Simulation summary

With HSE, we obtain for the GaNbO₄ (110) surface (No. 109) (t_film = 7.0 Å) a conduction band minimum below the vacuum level of 4.32 eV.